Simulation summary

CaZrFe$_4$Si$_4$ (P4/mmm), neutral Zr monovacancy (V$_{Zr}$), supercell of 40 atoms
functional: HSE12s
degree of spin polarisation around E$_F$: -8.98 %
maximum atom-resolved spin moment: 2.871 Bohr magnetons

HfPtZn (P-62m), V substituting for Hf, 16.7% V
functional: r²SCAN
degree of spin polarisation around E$_F$: -4.20 %

Hf$_5$MnFe$_4$ (P4/mmm)
functional: TM
remark: doubtful
degree of spin polarisation around E$_F$: -35.50 %
maximum atom-resolved spin moment: 0.414 Bohr magnetons

(1 1 0) SrMoF$_6$ surface (I4/m), thickness t = 13.0 Å
functional: BEEF-vdW
degree of spin polarisation around E$_F$: 39.63 %
maximum atom-resolved spin moment: 1.685 Bohr magnetons

TiZnIn$_2$ (P4/mmm), Mn on the Ti site (Mn$_{Ti}$), 25% Mn substitution
functional: HSE12s
degree of spin polarisation around E$_F$: 5.59 %
net spin magnetisation per cell: 5.301 Bohr magnetons
maximum atom-resolved spin moment: 4.476 Bohr magnetons

gray tin (Sn), substitutional Fe dopant (Fe$_{Sn}$), 6.25% Fe substitution
functional: r²SCAN
remark: doubtful
degree of spin polarisation around E$_F$: -11.26 %

ScCu$_2$O$_4$ (C2/c), Y on the Sc site (Y$_{Sc}$), substitution level 1/4
functional: r2SCAN+D3(BJ)-ATM
degree of spin polarisation around E$_F$: 48.49 %
net spin magnetisation per cell: 3.999 Bohr magnetons
maximum atom-resolved spin moment: 0.573 Bohr magnetons

(11-20) Rh$_3$NiGa$_2$ surface (P-3m1), thickness t = 6.3 Å
functional: r2SCAN+rVV10
degree of spin polarisation around E$_F$: -29.10 %
maximum atom-resolved spin moment: 1.125 Bohr magnetons